DFT (r2SCAN) gives Ca2KO10Ta3 (space group P21/m, No. 11) (non-spin-polarized) a formation energy from the elements of -3.2 eV/atom.

DFT (PBEsol) gives C6Co9Fe12Ge2 (space group Fm-3m, No. 225) a largest site-resolved magnetic moment of 0.96 μB, a magnetization of 0.44 T, a magnitude of the spin polarisation P at the Fermi energy of 18 % and a FM stabilisation energy against the most favourable competing order of 4 meV per magnetic atom.